Computed values

We ran HSE06 on the (001) surface of ZnSnSb2 (space group I-42d) (ending in half a plane of Sb over ZnSn, from the bulk band edges) and found that its electron affinity (EA) is 4.20 eV.
When a (111)-oriented surface of chromium(III) nitride (space group No. 63) (terminated by half a layer of Cr, with N beneath, from the bulk band edges) is calculated with r2SCAN, the electron affinity (EA) is 3.49 eV.